{"formula": "La3Co", "sg": "Pnma", "case": "(001) surface, 16.2 Å film", "xc": "r2SCAN meta-GGA", "avg. NN distance rNN [Å]": 2.596, "film thickness (nucleus to nucleus) [Å]": 16.12, "shortest interatomic distance d_min [Å]": 2.211}
{"formula": "CdSn4Se5", "sg": "No. 139", "case": "(110) slab, d_slab = 11.8 Å", "xc": "r2SCAN meta-GGA", "avg. NN distance rNN [Å]": 2.704, "film thickness (nucleus to nucleus) [Å]": 9.190, "shortest interatomic distance d_min [Å]": 2.645}
{"formula": "LaPdGeN", "sg": "P4/nmm", "case": "(100) surface, 3.9 Å film", "xc": "r2SCAN meta-GGA", "avg. NN distance rNN [Å]": 2.156, "film thickness (nucleus to nucleus) [Å]": 2.585, "shortest interatomic distance d_min [Å]": 1.952}
{"formula": "zinc telluride (ZnTe)", "sg": "No. 166", "case": "nanosheet, 2-layer stack", "xc": "HSE06+D3", "avg. NN distance rNN [Å]": 2.649, "distance between the outermost atomic planes [Å]": 10.84, "average interlayer spacing [Å]": 7.106}
{"formula": "Fe4Pt5", "sg": "No. 139", "xc": "r2SCAN meta-GGA", "remark": "doubtful: the cell's symmetry or starting geometry may have kept it from a lower structure", "avg. NN distance rNN [Å]": 2.647, "a [Å]": 8.019, "lattice parameter c [Å]": 3.976}
{"formula": "marcasite iron disulphide", "case": "(100) slab, d_slab = 6.6 Å", "xc": "r2SCAN meta-GGA", "avg. NN distance rNN [Å]": 2.118, "film thickness (nucleus to nucleus) [Å]": 6.140, "shortest interatomic distance d_min [Å]": 2.090}
{"formula": "V6Mo", "sg": "No. 12", "case": "(100) slab, d_slab = 4.4 Å", "xc": "r2SCAN meta-GGA", "avg. NN distance rNN [Å]": 2.286, "film thickness (nucleus to nucleus) [Å]": 3.300, "shortest interatomic distance d_min [Å]": 2.229}
{"formula": "Al2BP3", "case": "(100) film, about 7 Å thick (on the ordered crystal's own axes), with As for the outermost P", "xc": "DFT (PBEsol)", "avg. NN distance rNN [Å]": 2.102, "distance between the outermost atomic planes [Å]": 6.194, "substituent–host NN distance in the slab [Å]": 2.025}
{"formula": "Hf5MoFe4", "sg": "No. 123", "case": "(110) slab, d_slab = 4.4 Å", "xc": "r2SCAN meta-GGA", "avg. NN distance rNN [Å]": 2.498, "film thickness (nucleus to nucleus) [Å]": 2.390, "shortest interatomic distance d_min [Å]": 2.483}
{"formula": "2H-tantalum(IV) sulfide", "case": "nanosheet, 2-layer stack", "xc": "r2SCAN+D3(BJ)", "avg. NN distance rNN [Å]": 2.468, "distance between the outermost atomic planes [Å]": 9.268, "average interlayer spacing [Å]": 6.163}
{"formula": "Cd5S2Se2Te", "sg": "No. 8", "case": "(010) slab, d_slab = 6.4 Å", "xc": "HSE06 hybrid DFT", "avg. NN distance rNN [Å]": 2.558, "film thickness (nucleus to nucleus) [Å]": 5.003, "shortest interatomic distance d_min [Å]": 2.470}
{"formula": "ordered Zr0.5Ti1.5Ge", "sg": "No. 107", "case": "(100) slab, d_slab = 7.4 Å", "xc": "r2SCAN meta-GGA", "avg. NN distance rNN [Å]": 2.661, "film thickness (nucleus to nucleus) [Å]": 5.932, "shortest interatomic distance d_min [Å]": 2.549}